r²SCAN + spin-orbit coupling gives holes in CaV2O6 (space group C2/m) a Seebeck coefficient (1e+18 cm⁻³ doping, 900 K) of 854 μV K⁻¹, a Seebeck coefficient (1e+19 cm⁻³ doping, 900 K) of 656 μV K⁻¹, a Seebeck coefficient (1e+20 cm⁻³ doping, 900 K) of 458 μV K⁻¹ and a Seebeck coefficient (1e+21 cm⁻³ doping, 900 K) of 260 μV K⁻¹. r²SCAN+rVV10 predicts that KYGeS4 (space group P2_1) (T = 300 K) has a κ_ph of 1.2 W/(m K), a lattice contribution to thermal conductivity in the isotopically pure limit of 1.2 W/(m K), a lattice thermal conductivity including grain-boundary scattering (100 nm grains) of 0.96 W/(m K), a thermal diffusivity due to phonons of 0.78 mm²/s, a constant-volume volumetric heat capacity ρc_v of 1.52 MJ/(m³ K) and a heat-capacity-weighted anharmonic phonon linewidth as a percentage of frequency of 2.8.